DFT (r2SCAN) run on InGaZnO4 (amorphous), In atom (bonded to 6 O; 3.95 Å from the defect) at an O vacancy holding one H (charge +1; as H on metal; the missing O was bonded to 1 In, 1 Ga and 2 Zn; nearest metals Ga at 1.9 Å, In at 2.3 Å, Zn at 2.6 Å, Zn at 3.1 Å and In at 3.6 Å) (remark: not checked against measurements; a learned potential made the glass; includes a lasting rearrangement of the glass; without the cell's charged background, about 0.2 eV higher per unit of positive charge; with the core hole its sign may differ) finished: In 1s binding energy shift in the initial-state approximation, relative to the In mean in the pristine film = -0.40 eV, initial-state In 1s core-level binding energy shift relative to the same atom in the defect-free structure = -0.21 eV